compound; space group; functional; result
Li3Cd2In3; R3m; r²SCAN+rVV10; bulk modulus B 43 GPa
Ir7Lu3B2; R-3m; r2SCAN; "ρ 17.10 g/cm3; E_hull (compound itself excluded from the hull) 42 meV atom⁻¹; cohesive energy per atom 7.06 eV per atom; N(EF) 0.81 per eV per atom"
Cs3Tl(SO4)2; Pmn21; r2SCAN; net spin moment 0.00 Bohr magnetons per atom
CdAg2SiTe3S; Cm; r²SCAN+rVV10; calculated minimum direct energy gap 0.82 eV